Al₄TeSeS₂, 2D sheet
functional: BLYP+D3(BJ)
remark: doubtful
ionization potential: 5.1 eV

AlGaNP(010) surface [Cm, #8], 3.5 Å thick film
functional: PBE+D3
ionization potential: 5.8 eV